First-principles data

Formula, Space group, Functional, Remark, Result
orthorhombic PuNa2F6, #71, r2SCAN shifted to the HSE06 gap, -, photon energy hν at the 1 per micron onset of direct absorption 4.08 eV; computed blueshift of the absorption onset from the bandgap 0.52 eV; photon energy hν at the 10 per micron onset of direct absorption 6.77 eV; direct absorption coefficient at 589 nm 0.00 per μm; limiting efficiency of a 0.5-micrometre-thick solar cell based on the direct absorption spectrum 0.0 %
monoclinic GaIrHf2, #11, r²SCAN, -, maximum ρλ over the transport axes 47.0 ×10⁻¹⁶ Ω m²
triclinic C13H19N5O3, #2, r2SCAN+SOC, -, valence-band spin splitting 0.00 meV; linear spin-splitting coefficient for holes 0.00 eV Å; energy separation of the spin-split conduction bands 0.00 meV; conduction-band spin-splitting coefficient α 0.00 eV Å
tetragonal Cs5HI4, #79, r2SCAN+rVV10, -, I NQCC (absolute value) 33.9 MHz; highest I NQR frequency 9.38 MHz
orthorhombic CoZrGe3, #57, r²SCAN, -, average Bader volume of Zr 14.2 Å3; average Bader volume of Co 11.8 Å3; average Bader volume of Ge 18.4 Å3
K2BaMnV2O8, P-3m1, r2SCAN+U, -, single-crystal elastic constant C11 127 GPa; single-crystal elastic constant C12 53.3 GPa; single-crystal elastic constant C13 36.6 GPa; single-crystal elastic constant C33 151 GPa; single-crystal elastic constant C44 31.4 GPa; single-crystal elastic constant C14 -1.4 GPa
ScZrFeCu, F-43m, r²SCAN, -, d ln μ/d ln V of the magnetic moment μ 2.66; bulk modulus 102 GPa
monoclinic Pu4CdO12, #12, r2SCAN+U, -, 2p orbital population per O atom (occupied states) 4.5; VBM-referenced center of mass of the occupied O 2p partial DOS -3.26 eV
Na2LiCuF6, P21/c, r²SCAN, -, electric field gradient (EFG) V_zz at sodium nuclei -0.55 ×10²¹ V/m²; Na quadrupolar asymmetry parameter η_Q 0.20; Na NQCC (absolute value) 1.38 MHz; highest Na NQR frequency 0.694 MHz; electric field gradient (EFG) V_zz at lithium nuclei -0.02 ×10²¹ V/m²; Li quadrupolar asymmetry parameter η_Q 0.58
monoclinic RaKBP2O8, #9, r²SCAN, -, computed minimum direct band gap 5.91 eV; computed E_g^SOC 5.86 eV
rhombohedral PuPaLi2O6, #148, r2SCAN shifted to the HSE06 gap, -, RI (long-wavelength limit) 2.10; electronic contribution to the dielectric constant 4.40; index of refraction n for 589 nm light 2.16; long-wavelength birefringence 0.037; birefringence at 589 nm 0.037; Abbe number 21
hexagonal AlGaCuMg3Y3, #174, r²SCAN, -, Y 4d projected DOS at the Fermi level (states/eV per Y atom) 0.67; Cu 3d projected DOS at the Fermi level (states/eV per Cu atom) 0.038; Ga 4s projected DOS at the Fermi level (states/eV per Ga atom) 0.009; Ga 4p projected DOS at the Fermi level (states/eV per Ga atom) 0.30; Al 3p projected DOS at the Fermi level (states/eV per Al atom) 0.44
tetragonal Fe2NiO4, #91, r2SCAN+U, -, effective DOS N_v (T = 300 K) 3.4e+19 cm^-3; spacing between the uppermost valence band and the next one of like spin 0.00 eV; magnitude of the VBM offset between spin channels 0.62 eV
hexagonal Ga5NiLa3, #189, r²SCAN, "metallic, and in good metals electrons carry most of the heat", Pugh ratio (K/G) 2.18; v_l 3.95 km/s; transverse wave speed c_T 2.11 km/s; average sound speed v_avg 2.35 km/s; θ_Debye 249 K; minimum lattice contribution to the thermal conductivity 0.58 W/m-K
K4AuBr2Cl, P2/m, r2SCAN+rVV10, -, d_NN(K–Cl) 3.18 Å; d_NN(K–Br) 3.22 Å; d_NN(K–Au) 3.25 Å
NaGe, C2/c, r²SCAN, -, 4s orbital population per Ge atom (occupied states) 1.6; VBM-referenced center of mass of the occupied Ge 4s partial DOS -7.33 eV; 4p orbital population per Ge atom (occupied states) 3.0; VBM-referenced center of mass of the occupied Ge 4p partial DOS -1.94 eV